Computed values

The (10-10) surface of U2Co3Si (P63/mmc) (8.7 Å film) was studied in DFT-PBEsol, where its avg. NN distance rNN equals 2.451 Å, its film thickness t from the outermost nuclear positions equals 7.258 Å and its min. internuclear distance equals 2.300 Å.
Within r2SCAN+D3(BJ), the (100) surface of Ga2BAs3 (I-4m2) (3.8 Å film) is found to have a γ_surf of 0.72 J m⁻².
Within BEEF-vdW, orthorhombic Ba4BiI5(100) (Immm, orthorhombic) (5.2 Å film) is found to have an ionization potential (IP) of 3.97 eV.
Within hybrid DFT (HSE06), orthorhombic MgCd2SSe2(010) (Immm, orthorhombic) (11.0 Å film) is found to have a calculated band gap Eg of 1.50 eV.
Within DFT (r2SCAN), the point defect Zn_{W}^× in cubic HfWZn4 (F-43m, cubic) (24-atom cell) is found to have an average outward displacement of the defect's nearest neighbors of 0.040 Å and a maximum host-atom displacement of 0.047 Å.
orthorhombic IrAlO4 (Cmmm, orthorhombic) was studied in hybrid DFT (HSE06), where its D(E) averaged from about 0.2 eV below to about 0.2 eV above EF equals 0.278 states/eV per atom.
Within r2SCAN+SOC, orthorhombic ordered SnSi1.5Ge0.5C2 (Imm2, orthorhombic) (remark: doubtful: it includes the strain energy of another functional's geometry) is found to have an enthalpy of formation of 0.34 eV/atom.
Within DFT (r2SCAN), the (100) surface of BaSr8Ca4 (I4/m) (7.4 Å film) is found to have an avg. NN distance rNN of 4.036 Å, a film thickness t from the outermost nuclear positions of 6.830 Å and a min. internuclear distance of 3.988 Å.
tetragonal La2ZnIn(110) (P4/mmm, tetragonal) (5.3 Å film) was studied in rev-vdW-DF2, where its calculated band gap Eg equals 0.00 eV.
The point defect Fe_{Rh}^× in cubic CrFe4Rh (F-43m, cubic) (24-atom cell) was studied in HLE17, where its D(E) averaged from about 0.4 eV below to about 0.4 eV above EF equals 0.946 states/eV per atom, its spin polarisation near the Fermi level equals -16.51 %, its total spin magnetic moment of the cell equals 62.94 μ_B and its highest spin moment of any atom equals 3.643 μ_B.
Within DFT (LDA), trigonal Pd2SnSe3 (P-3, trigonal) is found to have a D(E) averaged from about 0.4 eV below to about 0.4 eV above EF of 0.497 states/eV per atom.
The (10-10) surface of MnGe (P6/mmm) (7.2 Å film) was studied in HISS, where its D(E) averaged from about 0.2 eV below to about 0.2 eV above EF equals 0.363 states/eV per atom, its spin polarisation near the Fermi level equals -28.76 % and its highest spin moment of any atom equals 4.007 μ_B.
Within HISS, rhombohedral V7Al (R-3m, rhombohedral) is found to have a D(E) averaged from about 0.4 eV below to about 0.4 eV above EF of 0.763 states/eV per atom.
Within DFT-PBEsol, the (11-20) surface of RbEuS2 (R-3m) (4.1 Å film) is found to have an ionization potential (IP) of 4.44 eV.
orthorhombic Ti6CrMn2Ir3 (Cmmm, orthorhombic) was studied in hybrid DFT (HSE06), where its D(E) averaged from about 0.4 eV below to about 0.4 eV above EF equals 0.323 states/eV per atom.
The point defect V_{Te}^× (next to 3 Mo) in orthorhombic ordered W0.25Mo0.75S0.5Te1.5 (Imm2, orthorhombic) (24-atom cell, from the pure elements) was studied in MACE-MPA-0 (machine-learned potential) (remark: doubtful: it includes the strain energy of another functional's geometry), where its E_form equals 1.89 eV.